With PBEsol ΔSCF on r2SCAN+rVV10 geometries, we obtain for a surface Zn atom (bonded to 2 F and O, and to N of the adsorbate; 0.2 Å below the adsorbate-free surface's top heavy atom) beside intact adsorbed aniline on fluorinated wurtzite-phase ZnO(101̄0) carrying 11.9 F/nm² (adsorbed at a surface density of 0.75 × 10¹⁴ per cm²) (remark: its lab check passed, but had no case like this; the surface is metastable, as it has a lower form; its calibration, in a metal, may not carry over; a bond of the surface opens) a Zn 2p3/2 BE (vs. E_vac of the adsorbate-free surface, one-point calibration to experiment) of 1028.42 eV.